First-principles data

We ran r²SCAN+U on Bi2FeGaO6 in Pc, #7 and found that its energy by which FM order is favored over the best competing order is -153 meV per magnetic atom.
We ran r2SCAN meta-GGA on Mg2IrTcO6 in P2_1/c, #14 and found that its energy by which FM order is favored over the best competing order is -8 meV per magnetic atom.
We ran r2SCAN meta-GGA on Mg3Zn3Mn2Mo7ON14 in P3m1 and found that its energy by which FM order is favored over the best competing order is -170 meV per magnetic atom.
When Rb2CuOsO6 in I4/mmm, #139 is calculated with r²SCAN+U, the energy by which FM order is favored over the best competing order is -40 meV per magnetic atom.
When Mn3TaO8 in P1, #1 is calculated with HSE06 hybrid DFT (remark: the magnetic order is undecided), the energy by which FM order is favored over the best competing order is -12 meV per magnetic atom.